(010)-oriented Cl6K5Rb surface [C2/m], 20.0 Å film / DFT (PBE) (remark: doubtful: it includes the strain energy of another functional's geometry) / surface energy per unit area 0.3 J/m2
(010)-oriented O2Si surface [Pna21], 10.6 Å film / DFT (PBEsol) / surface energy per unit area 2.0 J/m2; vs experiment: O2Si (phase not stated): mean surface energy 0.2577 J/m² (powder, filler surface in air, sum of dispersion and polar components, gravimetric wetting measurement)